La2Ir2ZnPd (space group #12) | PBEsol | transverse speed of sound in a polycrystal: 1.956 km/s | elastic Debye temperature: 246.7 K